gaseous Cr(PF3)3, name: tris(trifluorophosphine)chromium | r2SCAN-D4//ωB97X-D3(BJ) (remark: not checked against measurements; a ground state's spin is unsure) | vertical ionization energy: 7.33 eV | adiabatic ionisation potential (AIP): 6.33 eV | electron affinity at the fixed neutral geometry: 1.60 eV | EA (adiabatic): 2.02 eV | E(neutral) − E(anion) at the anion's equilibrium geometry: 2.35 eV
AlN, C substitutional on Al, charge -2, spin 1/2, about Cs symmetry, nucleus: Al with 4 N at 1.86 to 1.90 Å, 2.95 Å from the atom with the most spin, mean of 2 alike | DD-PBE0 on HSE06 geometries (remark: this charge is never the stable one; the isotropic part lacks core polarization) | ²⁷Al Fermi contact coupling A_iso: 18.1 MHz | b(²⁷Al) = (A∥ − A_iso)/2: 2.07 MHz